Calculated properties

At the PET-OMat-S (machine-learned potential) level, Rh3PdGa2 in P-3m1 shows a bulk modulus B_0 of 185 GPa.
According to DFT-LDA, PbNb2 in I4/mmm has a single-crystal elastic constant C13 of 110.8 GPa, a single-crystal elastic constant C33 of 255.6 GPa, a single-crystal elastic constant C44 of 87.50 GPa, a VRH Poisson's ratio of 0.285, a v_L (polycrystal) of 4.860 km/s and a transverse sound velocity v_t of the polycrystalline aggregate of 2.666 km/s.
According to WC, half-Heusler IrNbGe in F-43m has an effective mass of electrons of 0.22 m₀.
According to DFT (PBEsol), In6P2As3Sb in P-4m2 has a single-crystal elastic constant C44 of 34.46 GPa, a VRH Poisson's ratio of 0.299, a Vickers hardness predicted by an empirical model of 3.950 GPa, a v_L (polycrystal) of 4.118 km/s, a transverse sound velocity v_t of the polycrystalline aggregate of 2.205 km/s and a Debye temperature from elastic constants of 240.8 K.
At the DFT (PBEsol) level, VPd2Ag in I4/mmm (on the lattice of VPd2Cu) shows a density of states within about 0.4 eV of the Fermi energy of 0.747 states/eV per atom, a largest normal-mode wavenumber at the simulation cell's Brillouin-zone center of 291.2 cm-1 and a max. atomic spin moment m_s of 1.200 μB.
According to HSE06@PBE, Sr2PCl in R-3m has a calculated lowest direct band-gap energy E_dir of 2.364 eV.
According to DFT (r2SCAN), Nb2Mo3Al in R-3m (remark: doubtful) has an orientationally averaged unscreened plasma frequency of 4.278 eV and an ω_p ∥ c of 3.888 eV.
At the EAM (force field) level, ZrCo3Al2 in P4/mmm shows a volume per atom of 14.2 A^3/atom.
At the DFT (PBEsol) level, Cd3MgSeTe3 in R3m shows an effective mass of electrons of 0.07 m₀.
At the hybrid DFT (HSE06) level, Pd3In in Pm-3m (-1% uniaxial strain along [001]) shows a volume per atom of 16.0 A^3/atom.
According to PET-OMat-S (machine-learned potential), GaZnAu2Ba in I-4m2 has a formation energy per atom of -0.54 eV per atom.
At the SCAN+rVV10 level, SnCoF6 in R-3 (remark: doubtful: it includes the strain energy of another functional's geometry) shows a formation energy per atom of -2.50 eV per atom.
According to optB86b-vdW, NbHf2N2 in R-3m has a formation energy per atom of -1.35 eV per atom.
At the DFT (PBEsol) level, RhBa2 in P-3m1 (in the unit cell of Ba2Au) shows a ρ(300 K) of 47.3 μΩ-cm.
According to DFT (PBEsol), AlIrOsZr in F-43m has a single-crystal elastic constant C44 of 122.1 GPa, a VRH Poisson's ratio of 0.283, a v_L (polycrystal) of 5.409 km/s, a transverse sound velocity v_t of the polycrystalline aggregate of 2.975 km/s and a Debye temperature from elastic constants of 396.8 K.
At the DFT (r2SCAN) level, Sc4Pb3O9 in R-3 shows a hole effective mass (harmonic mean over directions) of 1.405 m₀.
At the HSE12s level, BiInCdMg in Pmmm shows a density of states within about 0.4 eV of the Fermi energy of 0.351 states/eV per atom and a largest normal-mode wavenumber at the simulation cell's Brillouin-zone center of 176.4 cm-1.
According to DFT (r2SCAN), Ir7Ti in Fm-3m has an electron-phonon coupling strength λ of 0.407 and a 300 K electron mean free path of 8.239 nm.
At the OFR2 level, InScYb2O in P4/mmm (remark: 4f levels left out) shows a calculated band gap of 0.00 eV.
At the DFT (PBEsol) level, HfCaNa2Te4 in P2/m ((001) biaxial strain, ε = -0.8%) shows an energy relative to the unstrained structure of 0.784 meV atom⁻¹ and an avg. in-plane stress (+ = tension) of -0.536 GPa.
At the DFT (PBEsol) level, Li3BrICl in Cc (+0.75% biaxial strain in the (100) plane) shows an energy relative to the unstrained structure of 0.309 meV atom⁻¹ and an avg. in-plane stress (+ = tension) of 0.261 GPa.
According to DFT (r2SCAN), SnIn2STe2 in P3m1 has a formation energy per atom of -0.36 eV per atom.
According to optB88-vdW, InLaS3 in Pnma has an effective mass of electrons of 0.88 m₀.
According to hybrid DFT (HSE06), CdMgSe2 in Pmc21 has a calculated band gap of 2.55 eV.